Simulation summary

Task: estimate the r2SCAN+rVV10 result for PbHgS2 (space group Fd-3m, no. 227).
Answer: volume 23.3 Å^3/atom

Task: estimate the DFT (r2SCAN) result for InBO2 (space group R-3, no. 148).
Answer: volume 14.0 Å^3/atom

Q: What does r2SCAN+rVV10 give for NaGaS2 (space group C2/c, no. 15)?
A: The volume is 21.4 Å^3/atom.

Q: What does hybrid DFT (HSE06) give for BeGaPSe (space group Pmn21, no. 31)?
A: The volume is 18.8 Å^3/atom.